Computed values

Compound	Space group	Theory	Result
Gd8Ga7BO24	P-1	HSE06	bandgap calculated with spin–orbit coupling (SOC) 5.16 eV
BiMg16In7P8N32	Cm	r²SCANh	bandgap calculated with spin–orbit coupling (SOC) 2.22 eV; ρ_calc 4.56 g/cm³; E_hull (compound itself excluded from the hull) 47 meV/atom
Be36(CAsN)(CN2)35	Fmm2	HSE06	bandgap calculated with spin–orbit coupling (SOC) 3.75 eV
ordered Hf0.875Zr0.125C2N4	C2	r²SCANh	bandgap calculated with spin–orbit coupling (SOC) 3.73 eV; ρ_calc 3.64 g/cm³; E_hull (compound itself excluded from the hull) 33 meV/atom
Mg15CdZn8Se16S8	P1	r²SCANh	bandgap calculated with spin–orbit coupling (SOC) 3.51 eV; ρ_calc 3.65 g/cm³; E_hull (compound itself excluded from the hull) 31 meV/atom
YGa12Al3P16	I-43m	r²SCANh	bandgap calculated with spin–orbit coupling (SOC) 2.32 eV; ρ_calc 3.74 g/cm³; E_hull (compound itself excluded from the hull) 80 meV/atom
Mg15Zn16SnS32	I-4m2	r²SCANh	bandgap calculated with spin–orbit coupling (SOC) 2.11 eV; ρ_calc 3.11 g/cm³; E_hull (compound itself excluded from the hull) 53 meV/atom
La36WMo5O72	P-1	HSE06	bandgap calculated with spin–orbit coupling (SOC) 3.70 eV